| Formula | Space group | Theory | Result |
|---|---|---|---|
| Mg2Fe3Sn | R-3m | r²SCAN | orbital-resolved DOS at E_F for Fe 3d (eV⁻¹ per Fe atom) 0.88; orbital-resolved DOS at E_F for Sn 5s (eV⁻¹ per Sn atom) 0.043; orbital-resolved DOS at E_F for Sn 5p (eV⁻¹ per Sn atom) 0.18 |
| ScRh₃Ga₂ | Cmmm | r²SCAN | orbital-resolved DOS at E_F for Sc 3d (eV⁻¹ per Sc atom) 0.21; orbital-resolved DOS at E_F for Rh 4d (eV⁻¹ per Rh atom) 0.37; orbital-resolved DOS at E_F for Ga 4s (eV⁻¹ per Ga atom) 0.019; orbital-resolved DOS at E_F for Ga 4p (eV⁻¹ per Ga atom) 0.18 |